Calculated properties

an optimally tuned hybrid (PBE-based) predicts that Cs2PoO3 (P2_1/c, monoclinic) has a tuned fraction of short-range exact exchange of 22.9 % and a spread Ω of the Wannier function used in the optimal tuning of 2.57 Å².